r2SCAN meta-GGA gives LaPdAs (Cmcm) a lattice parameter a of 4.406 angstrom, a cell parameter along the b axis of 7.633 angstrom, a unit-cell edge length c of 8.009 angstrom, a ρ_calc of 7.898 g/cm3, an average distance from each atom to its closest neighbor of 2.775 angstrom and an average nearest-neighbor distance around La (CN = 12) of 3.237 angstrom. DFT (PBEsol) predicts that vanadium at the Pd position in kotulskite (PdTe) (1 of 16 replaced) has a substitution energy of 0.55 eV. DFT-LDA predicts that the (100) surface of SrRh2As2 (I4/mmm) (6.0 Å film) has a D(E) averaged from about 0.2 eV below to about 0.2 eV above EF of 0.702 states/eV per atom. HSEsol predicts that a (111) slab of Ir2Si (Fm-3m) (12.9 Å thick) has a calculated band gap of 0.00 eV. MS1 gives neutral antisite Pd on the Sb sublattice (Pd_Sb) in TiPd5Sb (P4/mmm) (28-atom supercell, elemental reference states) (remark: doubtful: it includes the strain energy of another functional's geometry) a formation energy of 0.77 eV. r2SCAN meta-GGA gives SnSi5N8 (Pm) a calculated width of the largest electronic gap close to EF of 3.556 eV and a calculated E_LUMO − E_HOMO of 3.556 eV. HSE06+D3(BJ) gives Ga substituting for Sn in ZrSnS2Se2 (P-1) (1 in 4) (remark: doubtful: it includes the strain energy of another functional's geometry) a substitution energy of 0.67 eV. DFT (PBEsol) predicts that the (010) surface of NaAuSe2 (P21/c) (12.5 Å film) has a valence band maximum below the vacuum level of 4.59 eV. HSEsol predicts that a (10-10) slab of Ba2SrS3 (P-3m1) (3.8 Å thick) has an E_vac − E_CBM of 1.82 eV. HSE06 hybrid DFT gives W at the Ti position (W_Ti) (site 1 of 3) in NbTi5C6 (P-3m1) (1 of 20 replaced) (remark: doubtful: it includes the strain energy of another functional's geometry) a substitution energy of 1.48 eV. r2SCAN meta-GGA predicts that a (110) slab of Au7Ag2In2 (C2/m) (12.4 Å thick) (remark: doubtful: the cells may differ in a second way, such as a distortion that only some of them made, so their differences needn't come from the stated change) has a work function Φ of 4.45 eV. mBEEF gives a neutral vacancy on the As sublattice (V_As) (site 3 of 8) in ordered In0.625Al0.375As (Cm) (32-atom supercell, elemental reference states) (remark: doubtful: it includes the strain energy of another functional's geometry) a formation energy of 2.41 eV.